Computed values

According to HSE06, the point defect Co(Hf) in ordered Hf0.5Zr0.5O2 in Pc, #7 (polar orthorhombic phase, Hf and Zr in alternate (001) planes, charge 0, spin 5/2, about C1 symmetry, nucleus: Co with 6 O at 1.96 to 2.09 Å, part of the defect and with the most spin) (remark: transition-metal guests' couplings missed their lab check; a lower, rearranged state exists; the orbital term is left out, and may be large) has an isotropic hyperfine coupling constant of ⁵⁹Co of -145 MHz and an anisotropic ⁵⁹Co hyperfine parameter b (A∥ = a + 2b) of 35.6 MHz.